wurtzite zinc monoxide, H_{i}–V_{Zn} center, charge +1, spin 1, about Cs symmetry, nucleus: Zn with 4 O at 1.94 to 2.02 Å, 2.02 Å from the atom with the most spin, mean of 2 alike by r2SCAN on HSE06 geometries (remark: the isotropic part lacks core polarization) => ⁶⁷Zn isotropic hyperfine interaction A_iso -9.90 MHz, ⁶⁷Zn dipolar hyperfine coupling T (A∥ = a_iso + 2T) 1.22 MHz
InGaZnO4 (indium gallium zinc oxide) in P2/m, Zn_{Ga}–Zn_{Ga} center, Ga and Zn ordered in rows, charge -1, spin 1/2, about Cs symmetry, nucleus: Zn with 4 O at 1.96 to 2.04 Å, part of the defect, 2.04 Å from the atom with the most spin, mean of 2 alike by DD-PBE0 on HSE06 geometries (remark: the isotropic part lacks core polarization) => ⁶⁷Zn isotropic hyperfine interaction A_iso -12.7 MHz, ⁶⁷Zn dipolar hyperfine coupling T (A∥ = a_iso + 2T) -0.57 MHz